Task: estimate the PBEsol ΔSCF on r2SCAN+rVV10 geometries result for a surface Hf atom (bonded to 4 O and 2 F, and to Br of the adsorbate; 0.9 Å below the adsorbate-free surface's top heavy atom) beside reacted HBr (split into Br (on Hf) and H (on O)) on fluorinated monoclinic HfO2(001) with 7.6 × 10¹⁴ bridging F atoms/cm² (adsorbed at an areal density of 0.95/nm²) (remark: its lab check passed, but had no case like this; one of several forms of this termination; the surface is metastable, as it has a lower form; other products may be lower; less sure for a transition metal in a compound).
Answer: hafnium 4f7/2 core-electron binding energy shift (ΔCEBE) from the same level in the substrate 0.43 eV